Simulation summary

At the HSE06 on r2SCAN geometries level, an In atom (neighbours O at 2.10, 2.15, 2.15, 2.18 and 2.19 Å; nearest metal Zn at 2.92 Å; 4.38 Å from the defect) at an O vacancy (charge +1; the missing O was bonded to 3 In; nearest metals In at 1.8 Å, In at 2.0 Å, In at 2.2 Å, Zn at 3.2 Å and Zn at 3.4 Å) in a-InGaZnO₄ at a low density of 4.75 g/cm³ (remark: not checked against measurements; a learned potential made the glass; this method's Ga and In couplings were 30 to 70% too small in two measured radicals; the isotropic part lacks core polarization; this form is never the stable one in HSE06) shows an isotropic ¹¹⁵In hyperfine coupling of 101 MHz, a principal ¹¹⁵In hyperfine value (smallest in size) of 100 MHz, a principal ¹¹⁵In hyperfine value (middle in size) of 100 MHz and a principal ¹¹⁵In hyperfine value (largest in size) of 102 MHz.